Computed values

[HISS] Al2La6O in #225, -0.75% uniaxial strain along [110]: calculated band gap = 0.00 eV
[r2SCAN-L] AlGa2Cu3 in #123: calculated band gap = 0.00 eV
[HSE12] CuAg in Fd-3m (remark: doubtful): density of states within about 0.2 eV of the Fermi level = 0.242 states/eV per atom
[MS-B86bl] AlIn2P2Sb in #156, on the lattice of In2GaP2Sb: density of states within about 0.2 eV of the Fermi level = 0.030 states/eV per atom
[r2SCAN] TaRhNi in P63/mmc: resistivity at 300 K = 24.5 μΩ cm
[PBEsol] half-Heusler BiPdSc: volume = 22.1 Å³ per atom
[LDA] ZnNiPtHf in #216: density of states within about 0.2 eV of the Fermi level = 0.575 states/eV per atom, mean Fermi velocity = 5.270 10⁵ m/s
[HSE06] W3NbTi2N6 in #146: calculated band gap = 0.00 eV
[PBEsol] AgSbSe in #12: elastic Debye temperature = 167.6 K
[r2SCAN] ε-Ni3N, +1.2% biaxial strain in the (10-10) plane: lattice constant c = 4.291 Å, density = 8.130 g/cm³, mean distance to the nearest neighbour = 1.865 Å, shortest distance from Ni to its first shell of neighbours = 1.865 Å, longest distance from Ni to its first shell of neighbours = 1.878 Å, strain normal to the (10-10) plane = -1.258 % [observed: Ni3N (hexagonal, P6322): a = 4.62, c = 4.3 Å (recovered from 20 GPa and 2000 K, electron diffraction); unstrained Ni3N (hexagonal, P6322): density = 7.66 g/cm³]
[PBEsol] Be2Cd2S3Te in R3m (remark: doubtful): static permittivity = 9.8
[PBEsol+SOC] W3VC2Si2 in P3m1: density of states within about 0.2 eV of the Fermi level = 0.570 states/eV per atom
[HSE06] LaBa in #164: calculated band gap = 0.00 eV
[HSE06] AuNb2C in #166, +1.5% biaxial strain in the (10-10) plane, other dimensions held: calculated band gap = 0.00 eV
[SevenNet-l3i5 (machine-learned potential)] Ti2BaSrN4 in #99: shear modulus (Hill average) = 42.35 GPa, Young's modulus (Hill average) = 111.6 GPa, elastic constant C11 = 165.9 GPa, elastic constant C12 = 131.9 GPa, elastic constant C13 = 52.60 GPa, elastic constant C33 = 139.6 GPa
[r2SCAN+SOC] CaScCu2Pb2 in P-3m1: density of states within about 0.2 eV of the Fermi level = 0.404 states/eV per atom
[optB88-vdW] Cu2Ni in #12: energy of formation = 0.03 eV per atom
[r2SCAN] BiZn4TeSBr in #119: energy of formation = -0.27 eV per atom
[r2SCAN+SOC] MoC in #63: density of states within about 0.2 eV of the Fermi level = 0.482 states/eV per atom, mean Fermi velocity = 6.050 10⁵ m/s
[PBEsol] RbKTe in P4/nmm: shear modulus (Hill average) = 6.54 GPa, Young's modulus (Hill average) = 16.85 GPa, elastic constant C11 = 22.16 GPa, elastic constant C12 = 5.14 GPa, elastic constant C13 = 10.16 GPa
[TM] PbSiGe4 in #9 (remark: doubtful: it includes the strain energy of another functional's geometry): energy of formation = 0.16 eV per atom
[rVV10] Pt5Se6Te4 in P3m1: volume = 23.5 Å³ per atom
[PBEsol] Sn4InSr in #12: volume = 28.2 Å³ per atom
[r2SCAN] NdCsS2 in #166: largest spin moment on one atom = 3.012 μB